Calculated properties

r²SCAN-D4/SMD//B3LYP-D4 gives the breaking of the Si-O bond in a cluster model of SiO2, Si(OH)3-OSi(OH)3, on reaction with HF2⁻ in the aqueous phase (associative pathway, 3 additional explicit waters, etchant concentration 1 mol/L) (remark: this method missed its lab check) a ΔG(separated reactants → product complex) at 25 °C of -18.3 kJ mol⁻¹.
PBE0-D3(BJ)/SMD//B3LYP-D4 gives the attack of HF2⁻ in water that breaks the Si-Si dimer bond (SiF-Si) of a nine-atom Si(100) cage capped with H (a silicon cluster model) (associative pathway, 3 additional explicit waters, etchant concentration 1 mol/L) (remark: this method missed its lab check) a ΔG(separated reactants → product complex) at 25 °C of -72.1 kJ mol⁻¹.
PBE0-D3(BJ)/SMD//B3LYP-D4 predicts that the aqueous cleavage of the Si-Ge bond of SiF3-GeH3 (a cluster model of SiGe) by HF2⁻ (3 further explicit waters, etchant at 1 mol/L, associative path) (remark: this method missed its lab check; a structure keeps a stray imaginary mode) has a ΔG(separated reactants → product complex) at 25 °C of -116.8 kJ mol⁻¹.
DLPNO-CCSD(T)/CBS//B3LYP-D4 plus ωB97M-V/SMD solvation predicts that Si–Si bond rupture in aqueous medium with F⁻ as the etching species (silicon represented by the cluster Si(OH)3–SiH3) (no further explicit waters, etchant at 1 mol/L, associative path) (remark: this method missed its lab check; with so few waters the separated reactants lie too high, so the etchant seems too reactive) has a ΔG(separated reactants → product complex) at 25 °C of -147.2 kJ mol⁻¹.
ωB97M-V/SMD//B3LYP-D4 predicts that Zn–O scission by HF2⁻(aq) in a cluster model of In, Ga, Zn or Sn oxide such as IGZO or ITO (Zn(OH)(H2O)2–OSn(OH)3) (3 additional explicit waters, etchant concentration 1 mol/L, via initial coordination of the entering group to the metal) (remark: this method missed its lab check; includes the metal's uptake of water; the metal may hold too few waters; forms with a further bridge, which can be much lower, were left out) has a ΔG(separated reactants → product complex) at 25 °C of -95.8 kJ mol⁻¹.
PBE0-D3(BJ)/SMD//B3LYP-D4 predicts that the Si–Si bond-breaking reaction of NH4⁺/F⁻ with SiH(SiH3)2-SiH3, a cluster model for silicon, in water (3 more waters included explicitly, 1 mol dm⁻³ etchant with its components already associated, proceeds associatively) (remark: this method missed its lab check) has a ΔG(separated reactants → product complex) at 25 °C of 11.2 kJ mol⁻¹.
r²SCAN-D4/SMD//B3LYP-D4 gives the cleavage of the Al–Sb bond by HBr in water for the Al(OH)2(H2O)-SbH2 cluster model of AlSb (microsolvated by 3 additional H2O, c(preassociated etchant) = 1 mol/L, entering ligand first adds to the metal center) (remark: this method missed its lab check; includes the metal's uptake of water; the metal may hold too few waters) a ΔG(separated reactants → product complex) at 25 °C of -77.2 kJ mol⁻¹.
ωB97M-V/C-PCM//B3LYP-D4 predicts that the aqueous cleavage of the Si-N bond of Si(OH)2F-NHSiH3 (a cluster model of silicon nitride) by HF2⁻ (3 further explicit waters, etchant at 1 mol/L, associative path) (remark: this method missed its lab check) has a ΔG(separated reactants → product complex) at 25 °C of -38.9 kJ mol⁻¹.
LC-ωPBE-D3(BJ)/SMD//B3LYP-D4 predicts that the aqueous cleavage of the Al-O bond of Al(OH)2(H2O)-OSi(OH)3 (a cluster model of a silicate of Al) by acetic acid (3 additional explicit waters, etchant concentration 1 mol/L, via initial coordination of the entering group to the metal) (remark: this method missed its lab check; includes the metal's uptake of water; the metal may hold too few waters; forms with a further bridge, which can be much lower, were left out) has a ΔG(separated reactants → product complex) at 25 °C of 3.9 kJ mol⁻¹.
ωB97M-V/C-PCM//B3LYP-D4 predicts that the H3O⁺-assisted cleavage of the Si–N bond of Si(NH2)3-NHSiH3 (a Si3N4 model cluster) by H3PO4 in water (3 more waters included explicitly, 1 mol dm⁻³ etchant with its components already associated, proceeds associatively) (remark: this method missed its lab check) has a ΔG(separated reactants → product complex) at 25 °C of -125.1 kJ mol⁻¹.
DLPNO-CCSD(T)/CBS//B3LYP-D4 plus ωB97M-V/SMD solvation gives the aqueous cleavage of the Si-H bond of Si(NH2)3-H (a cluster model of hydrogen-rich nitride or polysilazane) by OH⁻ (3 further explicit waters, etchant at 1 mol/L, associative path) (remark: this method missed its lab check) a ΔG(separated reactants → product complex) at 25 °C of -77.5 kJ mol⁻¹.
PBE0-D3(BJ)/SMD//B3LYP-D4 gives the aqueous cleavage of the Sn-O bond of Sn(CH3)(OH)2-OSn(OH)2CH3 (a cluster model of a tin-oxo resist) by H2O2 (keeping its O-O bond) (3 additional explicit waters, etchant concentration 1 mol/L, via initial coordination of the entering group to the metal) (remark: this method missed its lab check; includes the metal's uptake of water; the metal may hold too few waters; forms with a further bridge, which can be much lower, were left out) a ΔG(separated reactants → product complex) at 25 °C of 5.1 kJ mol⁻¹.